DFT results

With HSE06 on r2SCAN geometries, we obtain for an In atom (bonded to 6 O; 3.01 Å from the defect) at an O vacancy holding two H (charge +2; as one H on metal and a hydroxyl; the missing O was bonded to 2 In and 2 Zn; nearest metals In at 1.9 Å, In at 2.1 Å, Zn at 2.4 Å, Zn at 3.1 Å and Ga at 3.6 Å) in amorphous InGaZnO4 of low density (5.53 g/cm³) (remark: such values missed their lab check, which had only other elements; a learned potential made the glass) a quadrupole coupling constant C_Q of ¹¹⁵In of 249 MHz.

With LAK on r2SCAN geometries, we obtain for an In atom (bonded to 6 O; 3.72 Å from the defect) at an O vacancy (charge 0; the missing O was bonded to 2 In, 1 Ga and 1 Zn; nearest metals In at 1.6 Å, In at 2.0 Å, Zn at 2.5 Å, Ga at 2.8 Å and Zn at 3.6 Å) in amorphous phase of In-Ga-Zn-O with 5:1:3 cation stoichiometry (remark: such values missed their lab check, which had only other elements; a learned potential made the glass) a quadrupole coupling constant C_Q of ¹¹⁵In of 187 MHz.